Calculated properties

Crystal  Symmetry  Theory  Formation energy [eV per atom]
tetragonal AuCdCuSiTe4  I-4  HSE06+D3  -0.16
rhombohedral SnP2S6  R3  r2SCAN+rVV10  -0.37